Computed values

We ran HSE on Li2Sb in P31c and found that its computed gap between the highest occupied and lowest unoccupied levels is 0.000 eV. When Zr3SSe5 in Cm is calculated with r²SCAN+D3(BJ), the harmonic average of the effective mass of holes over crystal directions is 0.583 m_0. We ran HSEsol on the (110) facet of In<sub>2</sub>K<sub>3</sub>Br<sub>5</sub> in I4/mmm (6.5-Å-thick slab) and found that its electron affinity (EA) is 1.8 eV. When substitutional P on the Se site (site 3 of 3) in Sb<sub>4</sub>Se<sub>3</sub> in C2/m (1-in-18 replacement) is calculated with TM, the electronic DOS in a window of about ±0.4 eV centered on the Fermi energy is 0.148 states/eV per atom.